Calculations on In₂SbTe (space group P4/mmm, no. 123) with r²SCAN+rVV10 yield an energy of the cheapest swap of two unlike atoms of -0.09 eV.
With r²SCAN+rVV10, we obtain for GaZrSe (space group P4/nmm, no. 129) an energy of the cheapest swap of two unlike atoms of 3.28 eV.
With r²SCAN+rVV10, we obtain for Rb₂In₇Bi (space group P4̄m2, no. 115) an energy of the cheapest swap of two unlike atoms of -0.21 eV.
With r²SCAN+rVV10, we obtain for AgSbTe (space group Pnma, no. 62) (elements: metals) an energy of the cheapest swap of two unlike atoms of 0.95 eV.
With r2SCAN, we obtain for Na₂AuSb (space group Cmcm, no. 63) an energy of the cheapest swap of two unlike atoms of 1.27 eV.
Calculations on Mn₅Ni₈Sn₃ (space group Pm3̄m, no. 221) (elements: metals) with r2SCAN yield an energy of the cheapest swap of two unlike atoms of -0.32 eV.
With r²SCAN+rVV10, we obtain for GeSb₂Se₄ (space group R3̄m, no. 166) (elements: metals) an energy of the cheapest swap of two unlike atoms of 0.06 eV.
Calculations on PtSnTe (space group P213) with r2SCAN yield an energy of the cheapest swap of two unlike atoms of 0.57 eV.
Calculations on LiMgPtAl (space group F4̄3m, no. 216) with r2SCAN yield an energy of the cheapest swap of two unlike atoms of -0.04 eV.
With r2SCAN, we obtain for Nd₄CuTe₃ (space group Pm3̄m, no. 221) (elements: metals) an energy of the cheapest swap of two unlike atoms of -1.29 eV.
With r2SCAN, we obtain for AgBiO₂ (space group P2₁/m, no. 11) (elements: metals) an energy of the cheapest swap of two unlike atoms of 1.91 eV.
With r2SCAN, we obtain for CuTaO₃ (space group C2/m, no. 12) an energy of the cheapest swap of two unlike atoms of 2.86 eV.
With r²SCAN+rVV10, we obtain for HgAl2Te4 (space group I-4) an energy of the cheapest swap of two unlike atoms of 0.39 eV.
With r2SCAN, we obtain for Fe₄Ni₅ (space group I4/mmm, no. 139) an energy of the cheapest swap of two unlike atoms of 0.01 eV.
Calculations on Zr6AuBi2 (space group P-62m) with r2SCAN yield an energy of the cheapest swap of two unlike atoms of 1.14 eV.
Calculations on MnAl₂ (space group Immm, no. 71) with r2SCAN yield an energy of the cheapest swap of two unlike atoms of 0.42 eV.
Calculations on Mn₃Pd₉Ga₃Al (space group P4/mmm, no. 123) with r2SCAN yield an energy of the cheapest swap of two unlike atoms of -0.38 eV.
Calculations on LiSbTe2 (space group R-3m) (elements: metals) with r²SCAN+rVV10 yield an energy of the cheapest swap of two unlike atoms of 0.34 eV.
With r2SCAN, we obtain for W₂MoMn₃B₄ (space group Amm2, no. 38) an energy of the cheapest swap of two unlike atoms of -0.02 eV.
With r2SCAN, we obtain for Ni₃Ga (space group Pm3̄m, no. 221) an energy of the cheapest swap of two unlike atoms of 0.88 eV.
With r²SCAN+rVV10, we obtain for Cu₂In₂Te₃S (space group C2, no. 5) an energy of the cheapest swap of two unlike atoms of 0.73 eV.
With r²SCAN+rVV10, we obtain for BiAsTe₃ (space group P2₁/m, no. 11) an energy of the cheapest swap of two unlike atoms of 0.09 eV.
With r2SCAN, we obtain for Pt₂HgPo₃ (space group P3̄m1, no. 164) an energy of the cheapest swap of two unlike atoms of 0.99 eV.
With r²SCAN+rVV10, we obtain for LaAsS (space group Pnma) (elements: metals) an energy of the cheapest swap of two unlike atoms of 4.69 eV.
With r2SCAN, we obtain for ZrGe (space group Pnma) an energy of the cheapest swap of two unlike atoms of 4.94 eV.
With r2SCAN, we obtain for Fe₄Co₈Ga₃Ge (space group R3̄m, no. 166) an energy of the cheapest swap of two unlike atoms of -0.08 eV.
Calculations on Mg3(BO3)2 (space group Pnnm) with r2SCAN yield an energy of the cheapest swap of two unlike atoms of 4.59 eV.
Calculations on Ag₃BiTe₃ (space group R3̄, no. 148) with r2SCAN (remark: another defect is cheaper) yield an energy of the cheapest swap of two unlike atoms of 0.91 eV.
With r2SCAN, we obtain for YAl₂ (yttrium dialuminide) (space group Fd3̄m, no. 227) an energy of the cheapest swap of two unlike atoms of 3.64 eV.
With r²SCAN+U, we obtain for LiNiVO₄ (lithium nickel vanadate) (space group P4₃22, no. 95) (elements: metals) an energy of the cheapest swap of two unlike atoms of 0.10 eV.
Calculations on L10 MnGa with r2SCAN yield an energy of the cheapest swap of two unlike atoms of 1.05 eV.
With HSE06, we obtain for wurtzite-stannite copper zinc germanium sulfide an energy of the cheapest swap of two unlike atoms of 0.22 eV.